Computed values

| Crystal | Space group | Case | Functional | Remark | Net moment [μB/atom] | experimental value |
|---|---|---|---|---|---|---|
| CuNi2I6 | - | sheet | PBE+rVV10L | doubtful | 0.4 | - |
| MnCoP2O7 | C2 | - | PBE+U | - | 0.0 | - |
| Co2SiGe | P4/mmm | +2% [110] uniaxial strain, lateral dimensions fixed | LDA | - | 0.2 | - |
| ScBi2FeO6 | R3 | - | LDA+U | not the ground state | 0.5 | - |
| Fe3C (iron carbide) | Pnma | (100) plane strained biaxially by +0.75% | PBEsol | - | 1.3 | unstrained Fe3C (cementite, Pnma): saturation moment per atom = 1.2 μB (291 K, average per Fe atom at 18 C) |
| RuPdGe | P4/nmm | - | PBE | doubtful | 0.1 | - |
| BaCrF5 | P2_12_12_1 | - | PBE+U | - | 0.4 | - |
| spinel CuGa2O4 | Fd-3m | - | LDA+U | - | 0.1 | - |
| ScVBr6 | P-31m | uniaxially strained by +1% along [1-100] | optB88-vdW | - | 0.2 | - |
| LiTiV2O6 | Cm | (100) biaxial strain, ε∥ = -2.4%, ε⊥ = 0 | PBEsol | - | 0.3 | - |
| Co3Ag | Imm2 | +4.5% [001]/[010] shear strain | WC | - | 1.2 | - |
| W2TiVO8 | Immm | (001) biaxial strain, ε∥ = +2.4%, ε⊥ = 0 | PBE | not the ground state; doubtful | 0.2 | - |
| CoAg | R-3m | - | PBEsol | - | 0.9 | - |
| FePd2Ni3 | P4mm | with the lattice vectors of FeCo2Ni3 | LDA | - | 0.8 | - |
| Y2CoAsO7 | Imma | - | r²SCAN | - | 0.0 | - |
| TiNbO4 | P-4m2 | - | r2SCAN+rVV10 | - | 0.2 | - |
| AgFe2Co3O8 | R3m | - | PBE+U | - | 0.0 | - |
| Fe5Co3PtNi | Amm2 | -2% biaxial strain in the (001) plane | PBE | - | 1.9 | - |
| Bi4MnO8 | P6_3mc | - | r²SCAN | - | 0.2 | - |
| CrVAs2Cl2 | P-6m2 | uniaxially strained by +1% along [11-20] | LDA | doubtful | 0.1 | - |
| Zr2TiMoS8 | P2/m | with the lattice vectors of Zr2TiMoSe8 | rev-vdW-DF2 | - | 0.1 | - |
| TlCoZrF7 | Cmcm | - | PBE+U | - | 0.3 | - |
| Fe2PtPd | P4/mmm | (100) plane strained biaxially by -2% | PBEsol | - | 1.6 | - |
| KNaNiF4 | Fmm2 | - | LDA | - | 0.0 | - |
| tetragonal perovskite SRO | I4/mcm | - | revPBE | - | 0.4 | SrRuO3 (orthorhombic perovskite, Pnma): saturation moment per atom = 0.28 μB |
| CrMnV2O8 | C2/m | +1% biaxial strain in the (001) plane, other dimensions held | PBE | - | 0.6 | - |
| RhCo11 | Pmm2 | pressure: 10 GPa | LDA | - | 1.4 | - |
| Na2CuSi2O6 | P2_1/c | with the lattice vectors of Na2CuC2O6 | PBE | - | 0.1 | - |
| V2As2P | C2/m | - | PBE | - | 0.0 | - |
| Ta6Co6Ni | R-3m | - | PBE | - | 0.0 | - |
| cubic SrVO3 | Pm-3m | AFM, alternating (001) planes | PBEsol | doubtful | 0.0 | - |
| calcite-type ferric borate | - | +1.6% [0001] uniaxial strain, lateral dimensions fixed | LDA | not the ground state | 1.0 | - |